Simulation summary

r2SCAN run on Cu₂Al₃ [P-3m1], free-standing 2.99 nm thick (0001) film, 30 atomic planes, both surfaces ending in Al 0.95 Å above the adjacent Cu plane as cut (remark: not checked against measurements; magnetic here, unlike the bulk, perhaps spuriously) finished: formation energy per atom relative to the parent bulk crystal at 0 K = 0.082 eV per atom, surface excess energy based on nominal area at 0 K = 1.35 J m-2
r2SCAN run on metallic silver [Fm-3m], substitutional Ni, 108-atom host supercell finished: magnetic moment on the Ni atom = 0.00 μ_B
r2SCAN run on columbium [Im-3m], Ru on Nb's site at the top of the slip by 1/2[1-11] on (110) (remark: not checked against measurements) finished: segregation energy at the site closest to the fault plane (negative = bound) = 0.284 eV, minimum segregation energy among sites near the fault, negative if attractive = 0.016 eV, change in fault energy per 1% of sites, estimated for a dilute random solid solution = 17.8 mJ/m²
rev-vdW-DF2 run on the reaction CH3C(C)NH2* → CH2C(C)NH2* + H* on Co/Si-terminated CoSi2(110) (remark: the barrier may be too low, as DFT didn't follow the whole path) finished: dTS(C-H), breaking bond = 1.66 angstrom, imaginary frequency of the transition state (magnitude, rigid slab) = 494 cm^-1, transition-state net Bader charge of the adsorbate = -1.65 e, ZPVE correction to the forward barrier height = -0.14 eV
r2SCAN+rVV10 run on α-cristobalite SiO₂(101) slab bearing 4.9 single silanols (≡Si-OH) per square nanometer of surface, band of the bend of OH bonded to Si (mixed with the Si-O stretch of OH bonded to Si; motion of the slab's own bonds; 4 modes per cell) at the reacting site after the step O-H* + SiMe3Cl → O-SiMe2Cl* + CH4, 1.6 nm² surface cell (remark: such values missed their lab check in r2SCAN+rVV10; the product may have lower forms) finished: lowest harmonic normal-mode frequency within the band = 859 cm^-1, highest harmonic frequency in the band = 904 cm^-1, harmonic frequency (E ⊥ surface) = 901 cm^-1, harmonic vibrational frequency (E ∥ surface) = 880 cm^-1
r2SCAN-D4/SMD//B3LYP-D4 run on aqueous-phase In–P bond scission in the InP cluster model In(OH)₂(H₂O)-PH₂ by CH3COOH, pathway with the entering group first bound to the metal, at 1 M etchant with 3 more explicit waters (remark: this method missed its lab check; includes the metal's uptake of water; the metal may hold too few waters) finished: free energy of the In–O bond-breaking transition state TS4 relative to the isolated reactants at 25 °C = -2.4 kJ mol⁻¹, ΔG(INT4) vs. separated reactants, bond intact and a new non-water ligand on the metal, 25 °C = -15.9 kJ mol⁻¹, Gibbs free energy of the fifth transition state (In–P bond cleavage) relative to the separated reactants at 25 °C = -7.1 kJ mol⁻¹, Gibbs free energy change from the separated reactants to the product complex at 25 °C = -24.9 kJ mol⁻¹
ωB97X-D3(BJ) run on GeH₃ + HF abstraction channel of the gas-phase F + GeH₄ reaction finished: R_Ge–H (reacting bond in reactant 1) = 1.53 angstrom, Mayer bond order (MBO) of the reactive Ge–H bond in the first reactant = 0.96, Ge partial charge in the first reactant (Hirshfeld scheme) = 0.24 e
r2SCAN on HSE06 geometries run on wurtzite aluminium nitride, complex of Ca incorporated on the Al sublattice and S incorporated on the N sublattice, charge +1, spin 1/2, about Cs symmetry, nucleus: S with 3 Al at 2.18 to 2.19 Å and 1 Ca at 2.47 Å, part of the defect, 3.52 Å from the atom with the most spin (remark: the isotropic part lacks core polarization) finished: ³³S Fermi contact hyperfine coupling = -0.64 MHz, ³³S anisotropic hf interaction constant b (A_parallel = a_iso + 2b) = 0.35 MHz
one-shot HSE06 on r2SCAN+rVV10 orbitals and geometries run on Pca2_1 ZrO₂ (001) slab in vacuum (6 cation layers), polar axis: c, cell: 1x2 (53 Å²), adsorbates per cell: 2 each of OH⁻ (positive face) and H⁺ (negative face), dopants per cell: 2 Lu on Zr sites (middle layers), O vacancies per cell: 1 (remark: not checked against measurements; the doped film is only metastable; includes a rearrangement of a face) finished: Lu doping energy relative to bixbyite Lu₂O₃ as reactant and monoclinic ZrO₂ as product = -0.109 eV per Lu
ωB97M-V//ωB97X-D3(BJ) run on protonolysis reaction NbF₂I₃(g) + HI(g) → NbFI₄(g) + HF(g) (remark: this method missed its lab check on activation energies) finished: enthalpy of activation at 298 K (singlet pathway, from separated reactants) = 62.8 kJ mol⁻¹
optB88-vdW//rev-vdW-DF2 run on CH₃ on Ir(111) with 9.7 preadsorbed O atoms per nm², supercell area of 1.03 nm² (remark: the same calculation in rev-vdW-DF2 missed its lab check on clean surfaces; the layer rearranges into a higher form than its reference, and a lower one may exist; the search may have missed a lower arrangement of the layer) finished: Ead (negative = bound) = -1.86 eV, ΔE_ads relative to the clean surface (positive = weaker adsorption) = 0.34 eV
RPBE at r2SCAN's lattice run on corundum (aluminum(III) oxide), complex of C incorporated on the Al sublattice and Y incorporated on the Al sublattice, charge +2, C1 symmetry, local vibrational mode: the 3rd highest of 3, mostly of atoms other than the defect's C (remark: its lab check passed, but had no case like this) finished: harmonic frequency ω = 1039 cm^-1
RPBE//rev-vdW-DF2 run on adsorbed SiCl₄ on Si-terminated TaSi₂(10-12) carrying 6.5 pre-adsorbed Br per nm², supercell area of 1.53 nm² (remark: the same calculation in rev-vdW-DF2 missed its lab check on clean surfaces) finished: Ead (negative = bound) = 0.20 eV, ΔE_ads relative to the clean surface (positive = weaker adsorption) = -0.03 eV
a mean-field microkinetic model on r2SCAN+rVV10//rev-vdW-DF2 (worse than guessing on published processes) run on Co growth on Co(0001) by thermal ALD with Co(iPr-amd)2 and H₂O pulses, in that order, doses: 10 Pa for 2 s then 100 Pa for 10 s, with 5 s purges, iPr-amd: N,N'-diisopropylacetamidinate (remark: this model missed its lab check; the precursor already loosens a ligand as it lands; the model has no sink for the precursor's carbon, so any that stays limits growth; the precursor may be bound too weakly, as this method favours another spin; saturation is unsure, as dense layers rebuild the surface; no growth of Co, with solid C favoured; that may be false, as this functional puts deposition too far uphill) finished: net number of Co atoms deposited per unit area per cycle at 100 °C = 0.00 atoms/nm², net number of Co atoms deposited per unit area per cycle at 200 °C = 0.028 atoms/nm²
RPBE//rev-vdW-DF2 run on Al(CH3CH(CH2)CH3)(acac) adsorbed on Al/Cu-terminated θ-CuAl2(101), acac: acetylacetonate (remark: the same calculation in rev-vdW-DF2 missed its lab check) finished: reaction energy to form it from solid aluminum and gaseous CH₄, H₂O and H₂ = 7.92 eV
HSE06-D3(BJ)//r2SCAN+rVV10 with a CCSD(T) cluster correction run on H-terminated diamond(111) with a single H on every uppermost C atom, etch step (*C)3CH + HF(g) → (*C)3CF + H2(g) (HF replacing H), cell area 0.88 nm² (remark: not checked against measurements) finished: energy change on adsorption of the intact reactant (negative if bound) = -0.09 eV, ΔE_rxn with reactants and products at infinite separation = 0.81 eV, reaction energy ΔEr (free reactants to adsorbed products, desorption excluded) = 0.76 eV, E_des of the gaseous product = 0.06 eV
RPBE//rev-vdW-DF2 run on the reaction Si3H8* + Cl* → SiH3SiH2SiH2* + HCl* on Ni-terminated δ-Ni2Si(100) (axes b < a < c) precovered with 5.7 Cl per nm², 1.05 nm² cell (remark: the barrier may be too high, as the path starts above the reactants' lowest state; the layer rearranges into a higher form than its reference, and a lower one may exist; close to its periodic image, so may depend on the cell's size; the clean surface's value is doubtful) finished: transition-state destabilization relative to the clean surface, both energies referenced to the gas (positive = less stable) = 3.33 eV
r2SCAN run on amorphous phase of In-Ga-Zn-O with 5:1:3 cation stoichiometry, pristine structure (remark: such values missed their lab check; a learned potential made the glass) finished: ¹⁷O C_Q magnitude averaged over sites and over 6 quenched models = 3.00 MHz, site-averaged absolute NQCC (C_Q) of O-17, minimum among 6 quenched structures = 2.80 MHz, mean absolute C_Q(¹⁷O), max. of 6 quenched samples = 3.11 MHz, 1σ variation of the mean ¹⁷O C_Q magnitude across 6 quenched samples = 0.12 MHz, mean size of the quadrupole coupling C_Q of ⁶⁷Zn, mean over 6 quenched samples = 20.6 MHz, lowest average absolute ⁶⁷Zn quadrupole coupling constant C_Q of 6 quenched models = 19.5 MHz
r2SCAN on r2SCAN+rVV10 geometries run on clean bixbyite Y₂O₃(111) surface, C atom (in C2H5O; bonded to 3 H and C) of reacted EtOH (split into C2H5O (on Y) and H (on O)), at a coverage of 0.52/nm² (remark: other products may be lower) finished: ground-state partial charge on C from Bader analysis = -0.06 e, C Bader charge (core-hole state, incl. hole charge) = -1.12 e, core-hole-induced increase in the adsorbate's Bader electron count (overestimates CT) = 0.13
PBEsol run on intragranular diffusion of Ti in bulk Mo (remark: the same calculation in r2SCAN missed its lab check) finished: migration energy of the Ti–vacancy pair on Mo sites = 1.40 eV
r2SCAN on HSE06 geometries run on β-Ga2O3 [C2/m], Ir on Ga's site, charge +2, spin 1, on the Ga site with 6 O at a mean 2.00 Å, about Cs symmetry, nucleus: O with 1 Ir at 1.93 Å and 3 Ga at 1.94 to 2.22 Å, 1.93 Å from the atom with the most spin finished: ¹⁷O quadrupole coupling constant = -3.80 MHz, spin density integrated over the atom's Voronoi cell = 0.112 electrons
r2SCAN ΔSCF on r2SCAN+rVV10 geometries run on W(110) with half a monolayer of O adsorbed at three-fold hollows in a (2×1) pattern, Mo atom (in ClMoO2; bonded to 2 O and Cl, and to O and W of the surface) of the adsorbed product of the step MoO2Cl2 → MoO2Cl* + Cl*, at a coverage of 0.88/nm² (remark: not checked against measurements; the product may have lower forms; less sure for a transition metal in a compound) finished: EB(Mo 3d5/2) + Φ(adsorbate-free surface) − EB(Mo 3d5/2, Mo bonded to 2 O and 2 Cl in MoO₂Cl₂ gas) = -5.05 eV, Mo 3d5/2 core-level shift excluding final-state screening (vs. Mo coordinated to 2 O and 2 Cl in MoO₂Cl₂ gas, adsorbate-free substrate work function added) = -1.00 eV, final-state (screening) part of the Mo 3d5/2 shift (relative to Mo bonded to 2 O and 2 Cl in gaseous MoO2Cl2, after adding the adsorbate-free surface's work function) = -4.05 eV
harmonic transition-state theory on rev-vdW-DF2 run on CH₃CH(CH₃)OH* → CH₃CH(CH₂)OH* + H* on Ru(0001) precovered with 2.0 CH₂CHCHCH₂/nm², supercell area of 1.02 nm² (remark: this method missed its lab check on clean surfaces' barriers; any barrier to entering the layer is left out; may be too fast, as any rise to the separated fragments isn't counted) finished: base-10 logarithm of the reaction probability per incident gas molecule at 300 °C, if not blocked by the layer = -4.4
HSE06 on r2SCAN geometries run on a-In-Ga-O (cation ratio In:Ga = 1:1), O atom (bonded to 3 In; 2.74 Å from the defect) at an O vacancy with one H 3.4 Å away (charge -1; as H on metal; the missing O was bonded to 3 In and 1 Ga; the metals nearest to the vacant site are In at 1.5 Å, In at 2.0 Å, Ga at 2.2 Å, In at 3.3 Å and Ga at 3.6 Å) (remark: such values missed their lab check; a learned potential made the glass; metals trap two of the electrons, and in HSE06 such forms are almost never as stable as charge +1) finished: oxygen-17 quadrupolar coupling C_Q = 5.24 MHz